Compound & Method & Remark & Thermochemical threshold Eth(0 K) [eV] \\
\hline
gas-phase dissociative electron attachment e⁻ + GaMe2Et → GaMe2⁻ + C2H5 & r²SCAN-D4//ωB97X-D3(BJ) & not checked against measurements & 1.85 \\
gas-phase dissociative electron attachment e⁻ + aniline → C6H6N (SMILES [NH]c1ccccc1) + H⁻ & PBE0-D3(BJ)//ωB97X-D3(BJ) & not checked against measurements & 3.20 \\
gas-phase dissociative electron attachment e⁻ + MoO2(OMe)2 → MoO2(OMe) + OCH3⁻ & ωB97M-V//ωB97X-D3(BJ) & not checked against measurements & 2.56 \\
gas-phase dissociative electron attachment e⁻ + Ta(NtBu)F2 → Ta(NtBu)F + F⁻ & r²SCAN-D4//ωB97X-D3(BJ) & not checked against measurements & 3.46 \\